DFT results

| Crystal | Space group | Case | experimental value | Theory | Remark | Result |
|---|---|---|---|---|---|---|
| ordered Sn0.5Ge0.25Si0.25 | Pmm2 | - | - | PET-OMat-S (machine-learned potential) | - | V/N 28.9 Å³ per atom |
| Hf3CoRu2B3 | Amm2 | -1% biaxial strain in the (100) plane | - | MACE-MPA-0 (machine-learned potential) | - | energy difference ΔE with respect to the unstrained lattice 3.067 meV per atom; average in-plane stress (σxx + σyy)/2 (tensile > 0) -3.874 GPa |
| CdSnO2 | P4mm | - | - | DFT-LDA | - | computed VBM–CBM gap 0.47 eV |
| Li2NbAsO6 | R3 | - | - | r2SCAN meta-GGA | - | computed lowest direct band-gap energy E_dir 3.264 eV |
| ordered Ba0.5Sr0.5TiO3 | P4/mmm | uniaxial strain ∥ [001]: +1.5%, transverse dimensions constant | - | rigid-ion Morse (force field) | without LO-TO splitting | highest phonon wavenumber at q = 0 (without LO–TO splitting) 690 cm-1 |
| LaIrP | I4_1md | -1.5% biaxial strain parallel to (110) | - | r2SCAN meta-GGA | without LO-TO splitting | highest phonon wavenumber at q = 0 (without LO–TO splitting) 348 cm-1 |
| ordered Si1.5Ge0.5C | P3m1 | - | - | DFT (PBE) | - | heat of formation 0.10 eV atom⁻¹ |
| Li2NaAs | Fm-3m | - | - | DFT-LDA | - | bulk modulus B0 40 GPa |
| Y4AgHg2In | R-3m | - | - | r2SCAN meta-GGA | - | V/N 25.4 Å³ per atom |
| Ni3GeO4 | Cm | uniaxial strain ∥ [001]: +1% | - | r2SCAN+rVV10 | - | net spin moment 0.75 Bohr magnetons per atom |
| FePtNi6 | P4/mmm | uniaxial strain ∥ [001]: -1.5% | - | DFT (PBE) | - | net spin moment 0.85 Bohr magnetons per atom |
| ordered ZnSe0.75Te0.25 | P3m1 | - | - | SevenNet-0 (machine-learned potential) | - | lowest optical phonon frequency at Γ (imaginary shown as negative) 34.11 cm-1 |
| w-InN | - | - | bulk modulus = 144 GPa (wurtzite, X-ray diffraction) | DFT (PBEsol) | - | bulk modulus B0 135 GPa |
| Ag2Bi3 | P-3m1 | - | - | PBE+D3(BJ) | - | bulk modulus B0 62 GPa |
| rhombohedral WS2 | - | uniaxial strain ∥ [0001]: -1% | unstrained WS2 (3R, R3m): optical gap = 2.07 eV | HSE06@PBE | - | computed VBM–CBM gap 1.29 eV |
| Al3SbAs2 | P3m1 | - | - | DFT (PBE) | - | electron band mass 0.09 m0 |
| InGaAl2S5O | P1 | - | - | DFT (PBEsol) | - | longest In bond length in the first coordination shell 2.637 angstrom |
| Hg2ZnSe3 | P3m1 | - | - | MACE-MPA-0 (machine-learned potential) | - | V/N 28.4 Å³ per atom |
| D022 NbGa3 | - | - | - | DFT (PBEsol) | - | in-plane ρ0 × λ (⊥ c) 51.22 10⁻¹⁶ Ω m²; c-axis resistivity–mean free path product 35.49 10⁻¹⁶ Ω m² |
| ordered WSe1.5Te0.5 | - | ultrathin sheet, in-plane εxx = εyy = +0.8% | - | RPBE | - | hole eff. mass (directional harmonic avg.) 0.442 m0 |
| VNbO4 | P2_1/c | alternating spin-up and spin-down (001) planes | - | DFT (PBE) | - | average DOS within approximately ±0.4 eV of the Fermi level 0.536 states/eV per atom; max. atomic spin moment ms 1.516 μ_B; energy relative to the ferromagnetically initialized configuration 121.3 meV per V atom |
| MnGa4 | Im-3m | - | - | PBE+rVV10L | doubtful | average DOS within approximately ±0.4 eV of the Fermi level 0.348 states/eV per atom |
| Ti2Rh5Cu2Al5 | P4mm | - | - | SevenNet-l3i5 (machine-learned potential) | - | elastic modulus C11 174.0 GPa; elastic modulus C12 175.4 GPa; elastic modulus C13 171.0 GPa; elastic modulus C33 185.3 GPa; elastic modulus C44 69.45 GPa |
| Ag2InN2I | I-4m2 | - | - | vdW-DF-C09 | - | average DOS within approximately ±0.2 eV of the Fermi level 0.337 states/eV per atom |